We ran r2SCAN+rVV10 on half-Heusler TiPtGe in F-43m and found that its volume is 17.5 Å³ per atom.
We ran HSE on Cu substituting for Rh in TiRh3 in Pm-3m (8.33% Cu) and found that its density of states within about 0.4 eV of the Fermi level is 0.541 states/eV per atom.
When monoclinic gallium monochloride (GaCl) in C2/m is calculated with HSE06+D3, the theoretical band gap is 1.33 eV.
When Sc4SnC2Se in P-6m2 is calculated with r2SCAN+SOC, the density of states within about 0.4 eV of the Fermi level is 0.221 states/eV per atom.
We ran HSE on the (110) surface of SrLaCoH6 in F-43m (10.3 Å film) (remark: doubtful) and found that its ionization potential is 3.00 eV.
When rhombohedral CdLaPd2 in R-3m is calculated with GGA-PBEsol, the lattice constant a is 4.619 Å, the lattice constant c is 13.86 Å, the density is 9.032 g/cm³, the mean distance to the nearest neighbour is 2.798 Å and the mean distance from La to its 14 nearest neighbours is 3.281 Å.
We ran r²SCAN on the (010) surface of Co3Si in Cmcm (11.0 Å film) and found that its work function is 4.81 eV.
When Ga substituting for Hg in CdHgZn2Te4 in Cm (1 in 4) is calculated with r²SCAN, the substitution energy is 0.38 eV.
We ran SevenNet-0+D3(BJ) (machine-learned potential) on a (010) slab of monoclinic YCuSTe in P2_1/c (11.0 Å thick layer) and found that its surface energy is 0.92 J/m².
We ran HSE12s on a (11-20) slab of rhombohedral Fe2PtNi in R-3m (7.8 Å thick layer) and found that its net moment is 1.98 μB per atom.
When orthorhombic HfCrSi in Pnma is calculated with r²SCAN, the density of states within about 0.4 eV of the Fermi level is 0.556 states/eV per atom.
We ran HSE on the (110) surface of Ti2Ru in Cmcm (8.9 Å film) and found that its density of states within about 0.2 eV of the Fermi level is 0.618 states/eV per atom.